Simulation summary

transition-state theory on r²SCAN+rVV10 predicts that the reaction [C2H3O2]* + MoO2Cl2 → Cl* + [C2H3O2]MoO2Cl at a full inhibitor layer of acetic acid (bound by AcOH + OH* → C2H3O2* + H2O; 3.4 per nm²), less one molecule per cell, on amorphous SiO2 with 4.1 OH per nm² (1.45 nm² cell, gas at 10 Pa) (remark: not checked against measurements; one patch of a glass that a learned potential made; the slab has a lower form; with estimated vibrations) has a log10 of net reaction events per site per second at 250 °C, disregarding competing reactions of -7.3, a log10 of net reaction events per site per second at 400 °C, disregarding competing reactions of -5.8 and a log10 of net reaction events per site per second at 550 °C, disregarding competing reactions of -4.8.